Computed values

Formula  Symmetry  Case  Method  Result
Co2TeSeBr2  Pmm2  -  HSE06  theoretical bandgap 0.00 eV
ordered Mg0.8Zn0.2Se  Cmc2_1  temperature: 900, bands: hse06, carriers: holes, doping: 19  strained cells' levels (r2SCAN, without spin-orbit coupling)  deformation potential E_def of the valence band 2.1 eV